DFT results

Calculations on bilayer α-In2Se3 with AcBbA BcCaB stacking (tetrahedral sides facing each other) (under +4% biaxial strain, stacking listed bottom to top, anions in uppercase) with LDA (remark: not checked against measurements) yield a van der Waals gap (distance between facing atomic planes) of 2.767 Å, a change in electrostatic potential from the bottom vacuum to the top vacuum of 24.9 mV, an interlayer shear frequency ω_S in the rigid-layer model of 15.4 1/cm, an interlayer breathing mode of rigid layers of 24.1 1/cm and an average electrostatic potential at the top-layer atoms relative to the bottom-layer atoms of 22.4 mV.